First-principles data

formula; symmetry; case; functional; remark; ¹⁷O isotropic hyperfine coupling constant [MHz]; uniaxial hyperfine constant b of the oxygen-17 nucleus (A∥ = a + 2b) [MHz]
alpha-quartz silica; -; pair made of Si-site C and a Si vacancy (CSi–VSi), charge -3, spin 1/2, about C1 symmetry, nucleus: O with 2 Si at 1.59 to 1.64 Å, 4.84 Å from the atom with the most spin; r²SCAN on HSE06 geometries; "HSE06, which gave the structure, may spread the hole too far; in a test radical the isotropic part was over 25% off the all-electron value"; -17.9; -3.10
HfO2; Pca21; C on O's site, charge +3, spin 1/2, on the O site with 4 Hf at a mean 2.18 Å, about C1 symmetry, nucleus: O with 4 Hf at 2.11 to 2.33 Å, 2.71 Å from the atom with the most spin; r²SCAN on HSE06 geometries; "the electron may be partly the host's own; in a test radical the isotropic part was over 25% off the all-electron value"; -22.2; -6.01